Computed values

We ran r2SCAN+rVV10 on CsSe3S3 in P-1 and found that its cell volume per atom is 30.6 Å³ per atom.
When YAgGe2Se4 in Fmm2 is calculated with r²SCAN, the cell volume per atom is 23.7 Å³ per atom.
We ran r2SCAN+rVV10 on InSn2Bi in Pmmn and found that its net spin moment is 0.00 μB per atom.
We ran r²SCAN on MgAs2O5 in P-1 and found that its shear modulus μ is 25 GPa and its elastic modulus is 63 GPa.
We ran r2SCAN+U on La2ZnO4 in P4_2/ncm and found that its volumetric mass density is 6.87 g/cm³ and its E_compound − E_competing phases is 55 meV atom⁻¹.
We ran HSE06 on Hg5TeS4 in I-4 and found that its theoretical Eg^dir is 0.26 eV and its theoretical fundamental gap including spin–orbit effects is 0.18 eV.
We ran r2SCAN, against HSE06's band edges on interstitial H in La4TiO4Se4 in C2/m and found that its donor ionization energy ΔED from the conduction band edge is 0.23 eV, its trap depth of the deepest defect level, relative to the nearest band edge is 0.23 eV, its acceptor charge transition level referenced to the VBM is 1.25 eV and its formation energy of H_i⁺ at the VBM is -0.02 eV.
When the (20-1) surface of Be2Ge2As3P in C2 is calculated with r²SCAN, the surface formation energy is 1.02 J/m^2.
We ran r²SCAN on Yb2HfTa2C5 in P2/m and found that its volumetric mass density is 12.23 g/cm³, its E_coh is 7.08 eV atom⁻¹ and its electronic density of states at the Fermi level N(EF) is 0.382 per eV per atom.
We ran LDA on Ti6Pd16Al7 in Fm-3m and found that its net spin moment is 0.00 μB per atom.
We ran r²SCAN on AlGeP in P3m1 and found that its net spin moment is 0.00 μB per atom.
When InGeAsO6 in P42nm is calculated with r2SCAN+rVV10, the vertical energy gap from the conduction band edge to the next band up is 2.30 eV, the smallest energy separation to the next band among states near the valence band maximum is 0.31 eV, the effective hole mass mh* along the direction of smallest mass is 1.58 m0, the maximum eigenvalue of the hole effective-mass tensor is 2.22 m0, the absolute VBM offset between spin channels is 0.00 eV and the vertical energy spacing from the valence band edge to the next band below is 0.64 eV.
When the (110) surface plane of Mg3V2O8 (magnesium orthovanadate) in Cmce is calculated with PET-MAD, on structures that it relaxed and DFT didn't (remark: on (110), with the saddle 0.90 eV below the gas), the Ea(H2O(g) dissociative adsorption, MLIP//MLIP) is 0.00 eV.
We ran r²SCAN on a neutral sulfur vacancy (V(S)) in Na2Ra3HgAs2S2 in P-3m1 and found that its change in net spin moment caused by a single vacancy is 0.00 μB.
We ran r2SCAN (on a learned potential's structures, which DFT didn't relax again where its forces were small, with any size correction from that potential's own relaxations) on NaSr3LaTi5O15 in I-42m and found that its migration energy Em for 3D diffusion of H_i is 0.81 eV.
When half-Heusler TiRhSb is calculated with r²SCAN, the theoretical bandgap is 0.94 eV.
When CaLaYO4 in Pnma is calculated with r²SCAN, the volumetric mass density is 5.36 g/cm³ and the E_coh is 6.61 eV atom⁻¹.
When TlAlAs2S5 in P1 is calculated with r²SCAN, the volumetric mass density is 3.91 g/cm³, the E_compound − E_competing phases is 26 meV atom⁻¹ and the E_coh is 3.45 eV atom⁻¹.
We ran r²SCAN on Na2Th8(CN2)5N8 in R-3m and found that its ΔEf is -1.33 eV atom⁻¹.
We ran r2SCAN with spin-orbit coupling on CsBe2Al2SbTe4 in P-421m and found that its r2SCAN Rashba fraction of the CBM spin texture is 0.00 %, its fraction of the CBM spin texture along a single axis (r2SCAN) is 50 %, its overall weight of one spin axis in the CB-edge spin texture with the r2SCAN meta-GGA is 50 % and its valley splitting at the valence band maximum (r2SCAN) is 0.000 meV.
When Ca5Pd2 in C2/c is calculated with r²SCAN, the shear modulus μ is 15 GPa and the elastic modulus is 39 GPa.
When Cu2VO4 in I4_1/amd is calculated with r²SCAN, the cell volume per atom is 11.2 Å³ per atom.
When Pb3Ir2S3 in R-3 is calculated with r2SCAN+rVV10, the cell volume per atom is 22.1 Å³ per atom.
We ran r2SCAN+rVV10 on BaLa7As6SeS in Pmmm and found that its bulk modulus K is 68 GPa.
When Ta3W3Re2C5N3 in Pmm2 is calculated with r²SCAN, the ΔEf is -0.52 eV atom⁻¹.
We ran r²SCAN on Cr2RhPt2 in I4/mmm and found that its shear modulus μ is 112 GPa and its elastic modulus is 285 GPa.
We ran r²SCAN on the (100) surface plane of monoclinic lanthanum tantalate in P2_1/c and found that its depth of the valence band maximum below the vacuum level in semilocal DFT is 6.23 eV and its semi-local DFT electron affinity (EA) is 2.26 eV.
When Ta(SeO3)F3 in R-3 is calculated with vdW-DF-cx, the theoretical Eg^dir is 1.49 eV.
We ran r²SCAN on Co18Ge17B in Cm and found that its ΔEf is -0.04 eV atom⁻¹.
We ran r2SCAN, quasi-harmonic to first order on Ca2YTh3Sb6 in C2/m and found that its thermal expansion coefficient along the c axis at 300 K calculated with r2SCAN is 11.6 ppm/K.
We ran r²SCAN on Pa4Re7Ge6 in Im-3m and found that its net spin moment is 0.00 μB per atom.
When a neutral In vacancy in Mn2InN in P63/mmc is calculated with GGA-PBEsol, the change in net spin moment caused by a single vacancy is 0.00 μB.